* Pr<sub>3</sub>Sb<sub>5</sub>O<sub>12</sub> in I-43m, no. 217: r2SCAN B/G 1.50, v<sub>l</sub> 4.43 km/s, shear wave velocity 2.63 km/s, Debye velocity 2.91 km/s, Debye temperature 336 K, minimum lattice contribution to the thermal conductivity 0.81 W m⁻¹ K⁻¹
* MgVO3 in Pnma: r2SCAN+U B/G 1.72, v<sub>l</sub> 9.05 km/s, shear wave velocity 5.18 km/s, Debye velocity 5.75 km/s, Debye temperature 808 K, minimum lattice contribution to the thermal conductivity 2.4 W m⁻¹ K⁻¹
* C8H14CuO12 in P21: r2SCAN+rVV10 B/G 2.47, v<sub>l</sub> 4.50 km/s, shear wave velocity 2.31 km/s, Debye velocity 2.59 km/s, Debye temperature 377 K, minimum lattice contribution to the thermal conductivity 1.2 W m⁻¹ K⁻¹
* C<sub>7</sub>H<sub>5</sub>N<sub>3</sub>O<sub>2</sub> in P-1, no. 2: r2SCAN+rVV10 B/G 2.17, v<sub>l</sub> 3.93 km/s, shear wave velocity 2.10 km/s, Debye velocity 2.35 km/s, Debye temperature 325 K, minimum lattice contribution to the thermal conductivity 0.98 W m⁻¹ K⁻¹